When a Si atom (bonded to 1 H at 1.44 Å and 3 O at 1.61 to 1.64 Å; bonded to the added H; 2.6 Å into the amorphous SiO2 from the interface at the Si face (0001) of 4H-SiC) at an O vacancy with added 2 H (charge 0; 1.0 Å into the amorphous SiO2 from the interface at the Si face (0001) of 4H-SiC) in a stack of SiO$_2$ on the (0001) and (000-1) surfaces of 4H-SiC is calculated with HSE06 ΔSCF (remark: atoms' shifts narrowly missed their lab check; one small model of the interface; the frozen core made Si's shifts 12% too large in test molecules), the Si 2p chemical shift relative to the same atom in the absence of the defect is -0.85 eV.

We ran HSE06 ΔSCF on a Si atom (bonded to 4 Si at 2.35 to 2.37 Å; 5.6 Å from the defect's centre; 8.6 Å into the Si from the other interface) at interstitial H (charge -1; 7.4 Å into the Si from the interface) in a stack of Al$_2$O$_3$/Si(001) stack (remark: atoms' shifts narrowly missed their lab check; one small model of the interface; the frozen core made Si's shifts 12% too large in test molecules) and found that its Si 2p chemical shift relative to the same atom in the absence of the defect is -0.35 eV.

When a Si atom (bonded to 1 H at 1.50 Å and 3 O at 1.61 to 1.63 Å; bonded to the added H; 1.1 Å into the amorphous SiO2 from the interface) at interstitial H (charge -1; 0.5 Å into the amorphous SiO2 from the interface) in a stack of monoclinic HfO$_2$(001)/amorphous SiO$_2$ stack is calculated with PBEsol ΔSCF on HSE06 geometries (remark: atoms' shifts narrowly missed their lab check; one small model of the interface; the frozen core made Si's shifts 12% too large in test molecules), the Si 2p BE shift (reference: mean peak position inside the amorphous SiO$_2$, defect absent) is -1.00 eV, the Si 2p initial-state shift with respect to the average binding energy in the interior of the amorphous SiO$_2$ without the defect is -0.38 eV and the Si 2p binding energy shift arising from final-state effects, relative to the average line inside the amorphous SiO$_2$ in the absence of the defect is -0.62 eV.

We ran r2SCAN ΔSCF on HSE06 geometries on a Si atom (bonded to 1 O at 1.59 Å and 3 Si at 2.35 to 2.36 Å; bonded to the added O; 0.9 Å into the Si from the interface) at a Si dangling bond (backed by three Si, a model of the Pb1 centre) with added O (charge -1; 0.2 Å into the Si from the interface) in a stack of Si$_4$O$_5$N$_2$/Si(001) stack (remark: atoms' shifts narrowly missed their lab check; one small model of the interface; the frozen core made Si's shifts 12% too large in test molecules) and found that its Si 2p chemical shift relative to the same atom in the absence of the defect is 0.10 eV.

We ran r2SCAN ΔSCF on HSE06 geometries on a Si atom (bonded to 3 Si at 2.30 to 2.42 Å; 2.5 Å from the defect's centre; 2.3 Å into the Si from the interface) at a Si vacancy with added 2 H (charge -1; spin moment 1 μB; 3.4 Å into the Si from the interface) in a stack of SiO2 on Si(001) (model 3) (remark: atoms' shifts narrowly missed their lab check; one small model of the interface; the mean of any spin-split line; the frozen core made Si's shifts 12% too large in test molecules) and found that its Si 2p XPS chemical shift from the mean binding energy inside the defect-free silicon is -1.15 eV.

We ran HSE06 ΔSCF on r2SCAN geometries on Zr$_{\mathrm{Y}}$-Si$_{\mathrm{Y}}$ in bixbyite yttrium sesquioxide (charge 0, on the Y site with 6 O at 2.25 to 2.33 Å, atom: Si with 3 O at 1.70 to 1.71 Å and 3 Y at 2.91 to 3.02 Å, part of the defect) (remark: such values missed their lab check; the frozen core may make Si's shifts 10 to 20% too large) and found that its Si 2p binding energy minus that of silicon substituting for yttrium in charge state +1 is -1.67 eV.

We ran r2SCAN ΔSCF on HSE06 geometries on a Si atom (bonded to 3 Si at 2.33 to 2.38 Å; 2.3 Å from the defect's centre; 2.6 Å into the Si from the interface) at interstitial H (charge -1; 1.0 Å into the Si from the interface) in a stack of Si$_3$N$_4$/Si(001) stack (remark: atoms' shifts narrowly missed their lab check; one small model of the interface; the frozen core made Si's shifts 12% too large in test molecules) and found that its Si 2p XPS chemical shift from the mean binding energy inside the defect-free silicon is -1.22 eV.

When a Si atom (bonded to 4 Si at 2.36 to 2.38 Å; 5.6 Å from the defect's centre; 1.7 Å into the Si from the Si/SiO2 interface at the channel's upper face) at interstitial H (charge 0; spin moment 1 μB; 1.4 Å into the amorphous SiO2 from the Si/SiO2 interface at the channel's upper face) in a stack of HfO$_2$-on-SiO$_2$ dielectric stack on the (001) surface of silicon is calculated with HSE06 ΔSCF (remark: atoms' shifts narrowly missed their lab check; one small model of the interface; the mean of any spin-split line; the frozen core made Si's shifts 12% too large in test molecules), the Si 2p chemical shift relative to the same atom in the absence of the defect is 0.00 eV.

We ran PBEsol ΔSCF on HSE06 geometries on a Si atom (bonded to 3 Si at 2.35 to 2.43 Å and 1 Hf at 3.15 Å; 0.0 Å from the defect's centre; 0.3 Å into the Si from the interface) at a Si dangling bond (backed by three Si) (charge -1; 0.3 Å into the Si from the interface) in a stack of HfO$_2$/Si(001) stack (remark: atoms' shifts narrowly missed their lab check; one small model of the interface; the frozen core made Si's shifts 12% too large in test molecules) and found that its Si 2p chemical shift relative to the same atom in the absence of the defect is -0.96 eV, its Si 2p chemical shift due to initial-state effects, relative to the same atom in the defect-free system is -0.74 eV and its screening part of the defect-induced Si 2p core-level shift (same atom, with vs. without the defect) is -0.22 eV.

When a Si atom (bonded to 3 O at 1.62 to 1.63 Å and 1 Si at 2.40 Å; 1.2 Å from the defect's centre; 2.9 Å into the amorphous SiO2 from the interface) at an O vacancy (charge 0; 1.9 Å into the amorphous SiO2 from the interface) in a stack of orthorhombic Hf$_{0.5}$Zr$_{0.5}$O$_2$(100) slab supported on non-crystalline SiO$_2$ is calculated with HSE06 ΔSCF (remark: atoms' shifts narrowly missed their lab check; one small model of the interface; the alloy is an ordered stand-in; the frozen core made Si's shifts 12% too large in test molecules), the Si 2p BE shift (reference: mean peak position inside the amorphous SiO$_2$, defect absent) is -0.61 eV.

We ran HSE06 ΔSCF on a Si atom (bonded to 1 Si at 2.37 Å and 2 Ge at 2.40 to 2.57 Å; 1.9 Å from the defect's centre; 3.5 Å into the Si0.5Ge0.5 from the interface) at a Ge vacancy (charge -1; spin moment 1 μB; 2.1 Å into the Si0.5Ge0.5 from the interface) in a stack of coherently strained Si$_{0.5}$Ge$_{0.5}$ on (001) silicon (remark: atoms' shifts narrowly missed their lab check; one small model of the interface; the mean of any spin-split line; the frozen core made Si's shifts 12% too large in test molecules) and found that its Si 2p chemical shift relative to the same atom in the absence of the defect is -0.05 eV.

We ran PBEsol ΔSCF on r2SCAN geometries on Zn$_{\mathrm{Ga}}$-Si$_{\mathrm{Ga}}$ in 3C-gallium monophosphide (charge 0, atom: Si with 4 P at 2.26 to 2.29 Å, part of the defect) (remark: such values missed their lab check; one k-point can split like atoms by about 0.3 eV; the frozen core may make Si's shifts 10 to 20% too large) and found that its Si 2p binding energy minus that of silicon substituting for gallium in charge state +1 is -0.33 eV.

We ran PBEsol ΔSCF on HSE06 geometries on a Si atom (bonded to 1 O at 1.65 Å, 2 N at 1.72 to 1.73 Å and 1 Si at 2.30 Å; 1.4 Å from the defect's centre; 1.2 Å into the amorphous Si3N4 from the interface) at an O vacancy (charge 0; 0.2 Å into the amorphous SiO2 from the interface) in a stack of SiO$_2$-on-Si$_3$N$_4$ structure (remark: atoms' shifts narrowly missed their lab check; one small model of the interface; the frozen core made Si's shifts 12% too large in test molecules) and found that its Si 2p chemical shift relative to the same atom in the absence of the defect is -0.68 eV, its Si 2p chemical shift due to initial-state effects, relative to the same atom in the defect-free system is -0.34 eV and its screening part of the defect-induced Si 2p core-level shift (same atom, with vs. without the defect) is -0.34 eV.

We ran r2SCAN ΔSCF on a Si atom (bonded to 3 O at 1.62 to 1.68 Å and 1 Si at 2.46 Å; 1.4 Å from the defect's centre; 3.5 Å into the amorphous SiO2 from the electrode's outer plane) at an O vacancy (3.9 Å into the amorphous SiO2 from the electrode's outer plane) in a stack of TiN(001)/a-SiO$_2$/TiN(001) (+1.7 O/nm²) (remark: atoms' shifts narrowly missed their lab check; one small model of the interface; the frozen core made Si's shifts 12% too large in test molecules) and found that its Si 2p chemical shift relative to the same atom in the absence of the defect is -0.74 eV.

When a Si atom (bonded to 3 O at 1.60 to 1.62 Å and 1 Si at 2.37 Å; 1.3 Å from the defect's centre; 4.1 Å into the amorphous SiO2 from the interface) at an O vacancy (charge 0; 3.1 Å into the amorphous SiO2 from the interface) in a stack of non-crystalline Al$_2$O$_3$ layer over a non-crystalline SiO$_2$ underlayer is calculated with PBEsol ΔSCF on HSE06 geometries (remark: atoms' shifts narrowly missed their lab check; one small model of the interface; the frozen core made Si's shifts 12% too large in test molecules), the Si 2p chemical shift relative to the same atom in the absence of the defect is -0.53 eV, the Si 2p chemical shift due to initial-state effects, relative to the same atom in the defect-free system is -0.09 eV and the screening part of the defect-induced Si 2p core-level shift (same atom, with vs. without the defect) is -0.44 eV.